DFT (r2SCAN) gives a dilute P dopant in NiGe$_{2}$ [Cmce] a dilute heat of solution of P of 0.12 eV, a heat of solution of phosphorus at its solubility limit of 0.64 eV, a relaxation volume of the P solute of -1.7 Å^3 and a solution enthalpy difference (at saturation minus from the element) of 0.52 eV.